According to DFT (r2SCAN), the Σ5 (210)[001] symmetric tilt CSL boundary in L1₂ Al<sub>3</sub>Sc with Al substituted by Mo (substituting for Al 1.3 Å from the boundary plane, one solute atom per 1.12 nm²) (remark: not checked against measurements) has an energy of the segregated solute minus that of the solute on a substitutional site in bulk Al<sub>3</sub>Sc of 0.20 eV.
According to rev-vdW-DF2, P substituting for Sc at the coincidence interface of Al3Sc(111) with two sheets of graphene (one solute atom per 0.87 nm², matched at 3:16 surface cells, rotated by 30°, graphene strained by 1.8% and 1.8%) (remark: not checked against measurements; an idealized interface, with no sites tried inside the graphene; the solute relaxes over 1 Å off that site) has a lowest segregation energy, referenced to a substitutional site in bulk Al<sub>3</sub>Sc (negative values favour segregation) of -1.56 eV.